Computed values

CuIr2Si3Sr2 [Amm2, orthorhombic] | DFT-r2SCAN | interband contribution to ε2 at 0.5 eV: 30 | interband contribution to ε2 at 0.75 eV: 20 | interband contribution to ε2 at 1 eV: 20 | interband contribution to ε2 at 1.25 eV: 21 | interband contribution to ε2 at 1.5 eV: 26 | interband contribution to ε2 at 2 eV: 15